Simulation summary

We ran HSE06 + spin-orbit coupling on the AlAs/In0.125Al0.75Ga0.125As heterojunction, (110) orientation, at the in-plane lattice constant of GaAs and found that its conduction band offset (second layer relative to the first layer) is 0.0599 eV, its valence band offset (first layer relative to the second layer) is -0.229 eV, its calculated energy gap of the first layer is 1.97 eV and its calculated energy gap of the second layer is 1.80 eV.
We ran r2SCAN+rVV10 on hexagonal LaGa2(0001) on cubic BP(111)B (remark: this method failed a lab check: work of separation) and found that its work of separation (WoS) is 2.78 J m⁻².
We ran r2SCAN+rVV10 with HSE06 band edges on trigonal SrMg2Bi2(0001) on top of trigonal SnS2(0001) and found that its valence band offset (film relative to the substrate) is 2.53 eV and its conduction band offset (film relative to the substrate) is 0.813 eV.
When Pnma BaCO3(001) on I-42d CuInS2(101) is calculated with r2SCAN+rVV10 with HSE06 band edges, the valence band offset (film relative to the substrate) is -1.35 eV and the conduction band offset (film relative to the substrate) is 3.73 eV.
When Fm-3m Cu(110) on Pa-3 PtAs2(110) is calculated with r2SCAN+rVV10 with HSE06 band edges (remark: this method failed a lab check: a barrier's change between two metals on one substrate), the Schottky barrier to the conduction band is 0.385 eV.
We ran HSE06 + spin-orbit coupling on the ZnS0.125Se0.875/GaAs heterojunction, (110) orientation, at the in-plane lattice constant of GaAs (remark: this method failed a lab check: barrier for electrons) and found that its conduction band offset (second layer relative to the first layer) is -0.0439 eV.
When cubic Mg2Ge(110) on tetragonal CdZnTe2(100) [zincblende (110)] is calculated with r2SCAN+rVV10, the work of separation (WoS) is 1.24 J m⁻², the shortest interfacial contact distance is 2.63 Å and the interface dipole potential is -0.321 eV.
We ran r2SCAN+rVV10 on cubic InAs(100) on cubic CsF(100) and found that its work of separation (WoS) is 0.531 J m⁻², its shortest interfacial contact distance is 2.24 Å and its interface dipole potential is 2.49 eV.
We ran r2SCAN+rVV10 on P4/nmm Ta2Se(001) on Pm-3m YPd3(100) and found that its work of separation (WoS) is 1.45 J m⁻², its shortest interfacial contact distance is 2.43 Å and its contact potential difference Φ(film) − Φ(substrate) is -1.02 eV.
We ran r2SCAN+rVV10 with HSE06 band edges on P-3m1 SrZn2P2(0001) on Pnma La2TiO5(001) and found that its valence band offset (film relative to the substrate) is 2.90 eV and its conduction band offset (film relative to the substrate) is -0.748 eV.
When monolayer MgI2 stacked on monolayer GaGeTe is calculated with r2SCAN+rVV10 with HSE06 band edges, the conduction band offset (top layer relative to the bottom layer) is 1.19 eV.
We ran r2SCAN+rVV10 on monolayer BiTeCl stacked on monolayer MoSi2N4 and found that its interlayer binding energy is 13.6 meV Å⁻², its interlayer spacing is 3.23 Å and its interface dipole energy is 0.0304 eV.
When Ba2CaP2 in Cmcm, No. 63 is calculated with HSE06 with spin-orbit coupling where it matters, over all directions, the CBM effective mass is 0.40 m0.
When SnS on ZrSSe is calculated with HSE06 with r2SCAN's spin-orbit shift, the calculated energy gap of the bottom layer is 1.38 eV and the calculated energy gap of the top layer is 2.13 eV.
When FeNi4Zn3 in P4/mmm is calculated with DFT-r2SCAN, the ρ_calc is 8.75 g/cm3, the signed distance to the hull of all other phases (positive above) is 17 meV/atom, the cohesive energy per atom is 3.66 eV per atom and the total DOS at the Fermi energy is 0.43 per eV per atom.
We ran DFT-r2SCAN on HfTa/amorphous Al2O3 (remark: a learned potential made the glass) and found that its electrode work function (WF) after interface cleavage is 3.54 eV and its unrelaxed work of adhesion is 3.71 J m⁻².